Simulation summary

compound & symmetry & case & theory & remark & result \\
\hline
BGaP$_2$ & P$\bar{4}$m2 & +2.4% biaxial strain in (110), no Poisson relaxation & rSCAN & - & strain energy E$_s$ 14.52 meV/atom; mean biaxial stress (tension positive) 6.302 GPa \\
BaCa$_2$P$_2$ & P$\bar{3}$m1 & -1.5% axial strain in the [11$\bar{2}$0] direction & rev-vdW-DF2 & - & strain energy E$_s$ 1.221 meV/atom; applied uniaxial stress (σ > 0 for tension) -0.829 GPa \\
CdSb$_2$ & I4$_1$22 & under biaxial strain of +1.5% in the (110) plane & r2SCAN & - & strain energy E$_s$ 3.429 meV/atom; mean biaxial stress (tension positive) 1.104 GPa \\
ThOsH6 & R-3m & +3% biaxial strain in the (10-10) plane, other dimensions held & r2SCAN & - & strain energy E$_s$ 11.52 meV/atom; mean biaxial stress (tension positive) 6.657 GPa \\
MnP-type NiSi & Pnma & +4.5% biaxial strain in the (001) plane & PET-OMat-S (machine-learned potential) & - & strain energy E$_s$ 32.60 meV/atom; mean biaxial stress (tension positive) 8.791 GPa \\
LiCd2GaS4 & I-42m & +3% biaxial strain in the (001) plane, other dimensions held & PBEsol & - & strain energy E$_s$ 12.69 meV/atom; mean biaxial stress (tension positive) 2.863 GPa \\
Ga4AlAs3Sb2 & R3m & +2.4% biaxial strain in the (10-10) plane & PBEsol & - & strain energy E$_s$ 9.984 meV/atom; mean biaxial stress (tension positive) 2.700 GPa \\
Au & Fm-3m & -3% biaxial strain in the (111) plane & PBEsol & doubtful & strain energy E$_s$ 21.00 meV/atom \\
AuMoZr$_2$ & Fm$\bar{3}$m & under biaxial strain of +2% in the (001) plane & PET-OMat-S (machine-learned potential) & - & strain energy E$_s$ 8.072 meV/atom; mean biaxial stress (tension positive) 3.393 GPa \\
CaBi2SnO6 & R3 & +1% uniaxial strain along [11-20] & MACE-MPA-0 (machine-learned potential) & - & strain energy E$_s$ 0.186 meV/atom; applied uniaxial stress (σ > 0 for tension) 0.400 GPa \\
delafossite silver aluminate & R$\bar{3}$m & +1.5% biaxial strain in (10$\bar{1}$0), no Poisson relaxation & PET-MAD-S 1.6 (machine-learned potential) & - & strain energy E$_s$ 6.661 meV/atom; mean biaxial stress (tension positive) 6.149 GPa \\
Mg5SSeTe3 & R3m & +0.8% uniaxial strain along [0001] & PBEsol & - & strain energy E$_s$ 0.308 meV/atom; applied uniaxial stress (σ > 0 for tension) 0.421 GPa \\
Al$_2$NP & Pmc2$_1$ & under biaxial strain of -1% in the (010) plane & PBEsol & - & strain energy E$_s$ 2.170 meV/atom; mean biaxial stress (tension positive) -2.320 GPa \\
Ba$_4$LuO$_{10}$Y$_3$ & Cm & -3% biaxial strain in (010), no Poisson relaxation & r2SCAN & - & strain energy E$_s$ 23.98 meV/atom; mean biaxial stress (tension positive) -7.485 GPa \\
rock-salt tantalum carbide & Fm$\bar{3}$m & +3% axial strain in the [110] direction & PET-OMAD-S (machine-learned potential) & - & strain energy E$_s$ 9.808 meV/atom; applied uniaxial stress (σ > 0 for tension) 9.973 GPa \\
wurtzite cadmium sulfide & - & +1% axial strain in the [0001] direction & r2SCAN & - & strain energy E$_s$ 0.515 meV/atom; applied uniaxial stress (σ > 0 for tension) 0.654 GPa \\
In4GaAs4Sb & I-4m2 & +1.5% biaxial strain in the (001) plane, other dimensions held & HSE06 & - & strain energy E$_s$ 4.882 meV/atom; mean biaxial stress (tension positive) 1.770 GPa \\
CaFH$_3$K$_2$ & Immm & +1% biaxial strain in (001), no Poisson relaxation & PET-MAD-S 1.6 (machine-learned potential) & - & strain energy E$_s$ 0.857 meV/atom; mean biaxial stress (tension positive) 0.693 GPa \\
Ni3In2Ge & P6/mmm & -2.4% biaxial strain in the (11-20) plane, other dimensions held & PET-MAD-S 1.6 (machine-learned potential) & - & strain energy E$_s$ 15.93 meV/atom; mean biaxial stress (tension positive) -7.026 GPa \\
IGZO & R3m & -4.5% axial strain in the [11$\bar{2}$0] direction & optB88-vdW & - & strain energy E$_s$ 12.44 meV/atom; applied uniaxial stress (σ > 0 for tension) -7.373 GPa \\
GeO$_6$SiSn & P312 & under biaxial strain of -1.5% in the (0001) plane & SevenNet-l3i5 (machine-learned potential) & - & strain energy E$_s$ 6.109 meV/atom; mean biaxial stress (tension positive) -6.689 GPa \\
NiO$_6$Zn$_5$ & C2/m & [100], [010] shear strain component = +4.5% & rigid-ion Morse (force field) & - & strain energy E$_s$ 6.663 meV/atom; shear stress τ 5.226 GPa \\
B20 ruthenium monosilicide & - & uniaxial [001] strain of +3%, laterally clamped & r2SCAN & - & strain energy E$_s$ 10.62 meV/atom; applied uniaxial stress (σ > 0 for tension) 8.281 GPa \\
GeSn$_2$ & P3m1 & +3% axial strain in the [0001] direction & SevenNet-0 (machine-learned potential) & - & strain energy E$_s$ 2.950 meV/atom; applied uniaxial stress (σ > 0 for tension) 0.974 GPa \\